triclinic ZrW2O8 (zirconium tungstate) (space group P-1, no. 2), (001) surface | HSE06, as a correction to r2SCAN+rVV10 | ionisation energy calculated with HSE06 9.90 eV | HSE06 electron affinity 6.93 eV